DFT results

Within LDA, Ag8Ge [C2/m] (remark: doubtful) is found to have a DOS near E$_{F}$ (about ±0.4 eV) of 0.266 states/eV per atom.
Within rev-vdW-DF2, Ge$_{5}$Hf$_{10}$Mo [No. 38] (large pair separation) is found to have a DOS near E$_{F}$ (about ±0.4 eV) of 0.697 states/eV per atom.
Neutral interstitial H in As$_{2}$BaSb [No. 12] (32-atom host supercell) was studied in r2SCAN, where its DOS near E$_{F}$ (about ±0.4 eV) equals 0.235 states/eV per atom.
Within PBEsol, a neutral N-site vacancy (next to 2 Mo, 1 Ti and 3 Zr) in Mo$_{2}$N$_{6}$TiZr$_{3}$ [No. 2] (36-atom host supercell) is found to have a DOS near E$_{F}$ (about ±0.4 eV) of 0.451 states/eV per atom.
Within SCAN+rVV10, CdS$_{4}$Yb$_{2}$ [No. 141] is found to have a DOS near E$_{F}$ (about ±0.4 eV) of 0.000 states/eV per atom.
Within HSE06, neutral antisite Ag on the Au sublattice (site 1 of 3) in AgAu$_{4}$Ga$_{3}$Sr$_{2}$ [No. 21] (30-atom host supercell) is found to have a DOS near E$_{F}$ (about ±0.4 eV) of 0.363 states/eV per atom.
Within r2SCAN, a neutral Sn interstitial in OSn$_{2}$Ti$_{6}$ [No. 164] (27-atom host supercell) is found to have a DOS near E$_{F}$ (about ±0.4 eV) of 0.801 states/eV per atom.
La incorporated on the Sr sublattice in GaMgNiSr [No. 160] (1/8 substitution) was studied in r2SCAN, where its DOS near E$_{F}$ (about ±0.4 eV) equals 0.623 states/eV per atom.